Simulation summary

We ran hybrid DFT (HSE06) on a C(Si)-Co(i) pair in Si (charge 0, spin 1/2, about C2v symmetry, nucleus: Si with 4 Si at 2.33 to 2.40 Å and 1 Co at 2.34 Å, 2.34 Å from the atom with the most spin, mean of 2 alike) (remark: the isotropic part lacks core polarization) and found that its Fermi-contact hyperfine coupling a for silicon-29 is -5.85 MHz and its silicon-29 dipolar hyperfine coupling constant (A∥ − A_iso)/2 is -3.57 MHz.